DFT results

polar orthorhombic (Pca21) HfO2 with Ba on 3.12% of the cation sites and compensating vacancies on 1.56% of the O sites, stress-free, one quasi-random Hf31BaO63 cell, single domain, axis 1 the long one and 3 along the polarization as counted from fluorite
functional: r2SCAN
remark: not checked against measurements
C44: 93 GPa
C55: 85 GPa
C66: 122 GPa

hydroxylated α-cristobalite SiO₂(101) (4.9 OH/nm², single silanols), etch step (*O)3Si(CH3) + HCl(g) → (*O)3SiCl + CH4(g) (HCl replacing CH3), in-plane cell area of 1.63 nm²
functional: rev-vdW-DF2//r2SCAN+rVV10
remark: not checked against measurements
energy change on adsorption of the intact reactant (negative if bound): -0.36 eV
energy of the separated products relative to the separated reactants: -0.80 eV
energy of reaction for the most favourable site examined, with reactants and products at infinite separation: -0.90 eV
energy of reaction from infinitely separated reactants to surface-bound products prior to desorption: -0.92 eV
desorption energy of the gas-phase product: 0.13 eV